A (11-20) slab of LiSiB [P63mc, #186] was studied in DFT (r2SCAN), where its surface energy γ equals 1.46 J m-2.
Within DFT (r2SCAN), Rb6BaBi4Zr4O18 [P2/m, #10] is found to have an incompressibility of 46 GPa.
Hf3Os2AgBi [P4/nmm, #129] was studied in DFT (r2SCAN), where its D_calc equals 14.46 g/cc, its energy relative to competing phases equals 59 meV/atom, its cohesive energy (E_coh) equals 6.26 eV atom⁻¹ and its density of states at the Fermi level equals 0.57 per eV per atom.
CsAgI2 [Pcca, #54] was studied in r²SCAN+rVV10, where its ΔHf equals -1.03 eV atom⁻¹.